We ran HSE06 ΔSCF on r2SCAN+rVV10 geometries on an F atom (bonded to C of the surface) of reacted F2 (split into F (on Si) and CH3F (with CH3 from the slab, with no bond to the surface)) on CH$_3$-terminated amorphous SiO$_2$ (4.1 Si-CH$_3$ nm⁻²) (surface coverage 0.69 nm⁻²) (remark: its lab check passed, but had no case like this; one small patch, and a learned potential made the glass; other products may be lower) and found that its F 1s core-electron binding energy (CEBE) from the adsorbate-free substrate's vacuum level on a scale anchored to one measured line is 690.97 eV. When an F atom (bonded to Ta; F-Ta 1.83 Å) of intact adsorbed TaF5 on bare Si(100), with buckled dimers (p(2×2)) (coverage 0.85 per nm²) is calculated with PBEsol ΔSCF on r2SCAN+rVV10 geometries (remark: its lab check passed, but had no case like this; partly dissociated, with a bond stretched by over 18%; less sure, as electrons probably drifted into a level that the hole pulls down), the F 1s core-electron binding energy (CEBE) from the adsorbate-free substrate's vacuum level on a scale anchored to one measured line is 691.43 eV. We ran r2SCAN ΔSCF on r2SCAN+rVV10 geometries on an F atom (bonded to Mo; accepting an H bond from O; F-Mo 1.95 Å) of intact adsorbed MoF6 on amorphous Al2O3 with 7.2 OH per nm² (coverage 0.90 per nm²) (remark: its lab check passed, but had no case like this; one small patch, and a learned potential made the glass; the surface is metastable, as it has a lower form; includes a rearrangement of the slab; at best metastable, as a reacted form is lower; a bond of the surface opens) and found that its F 1s core-electron binding energy (CEBE) from the adsorbate-free substrate's vacuum level on a scale anchored to one measured line is 689.55 eV. When a surface F atom (bonded to 2 Hf; 0.3 Å below the adsorbate-free surface's top heavy atom; one of 3 alike) beside intact adsorbed SiMe3(NMe2) on fluorinated monoclinic HfO2(-111), with 18.3 F per nm² (coverage 0.76 per nm²) is calculated with HSE06 ΔSCF on r2SCAN+rVV10 geometries (remark: its lab check passed, but had no case like this; the surface is metastable, as it has a lower form; a bond of the surface opens), the F 1s core-electron binding energy (CEBE) from the adsorbate-free substrate's vacuum level on a scale anchored to one measured line is 692.71 eV. We ran r2SCAN ΔSCF on r2SCAN+rVV10 geometries on an F atom (bonded to 2 Ru of the surface) of reacted CF2 (split into CF (on Ru) and F (on Ru)) on (2×2)-O/Ru(0001) (0.25 ML, hcp hollow) (surface coverage 0.99 nm⁻²) (remark: its lab check passed, but had no case like this; other products may be lower) and found that its Fermi-referenced F 1s XPS binding energy calibrated to a single measured peak is 682.81 eV.